Computed values

Formula	Symmetry	Functional	First-neighbor distance r(Zr–S) [Å]	First-neighbor distance r(Np–S) [Å]	First-neighbor distance r(Cs–S) [Å]
Cs₃Np₃ZrS₈	R3̄m, No. 166	r²SCAN+rVV10	2.61	2.78	3.47